With DFT-r2SCAN, we obtain for substitutional Al on an In site near the amorphous Al2O3/amorphous In3GaZn2O8 interface (at a depth of 2.3 Å in amorphous In3GaZn2O8 from interface 1) (remark: one site in one model; a metastable level in HSE06; the glass itself may hold the carrier; involves a charge at which the stack's own anions bond to each other; the same calculation in HSE06 missed its lab check) a transition level above valence band of amorphous In3GaZn2O8 (+2/+1) of 0.00 eV. Calculations on Si on Hf's site near the interface of amorphous HfO2 on amorphous In3GaZn2O8 (2.5 Å into the amorphous HfO2 from interface 1, at a site bonded to 8 O) with DFT-HSE06 (remark: one site in one model; a metastable level; the glass itself may hold the carrier; involves a charge at which the stack's own anions bond to each other; not converged with the cell's size; this method missed its lab check) yield a transition level above valence band of amorphous In3GaZn2O8 (+4/+3) of 0.38 eV, a transition level below conduction band of amorphous In3GaZn2O8 (+4/+3) of 1.88 eV, a transition level above valence band of amorphous HfO2 (+4/+3) of 0.82 eV, a transition level below conduction band of amorphous HfO2 (+4/+3) of 4.73 eV, a transition level above valence band of amorphous In3GaZn2O8 (+3/+2) of 0.16 eV and a transition level below conduction band of amorphous In3GaZn2O8 (+3/+2) of 2.10 eV.